DFT results

| crystal | space group | method | Mn 3d PDOS at E$_F$ (states/eV/Mn atom) | Co 3d PDOS at E$_F$ (states/eV/Co atom) |
|---|---|---|---|---|
| MnCo$_3$ | #59 | r2SCAN | 0.39 | 0.88 |